Simulation summary

Crystal	Symmetry	Method	Remark	Net moment [μB per atom]
magnesium indium telluride	I4̄, tetragonal	PBEsol	-	0.00
Mo3Ir3Pt	P63/m	r2SCAN+rVV10	-	0.00
Ba7InV16O40(SeO3)8	Pmn21	r²SCAN	the magnetic order is undecided	0.01
Cu₂LaSi₃Sr₂Zn	Cmcm, orthorhombic	LDA	-	0.00
Ge₄Na₄Pd₃	P4/mnc, tetragonal	r2SCAN+rVV10	-	0.00
KO₂₄Si₈V₆	C2/m, monoclinic	r²SCAN	the magnetic order is undecided	0.08
TiWTe4	P21/m	r2SCAN+rVV10	-	0.00
strontium metaborate	Pbcn, orthorhombic	r²SCAN	-	0.00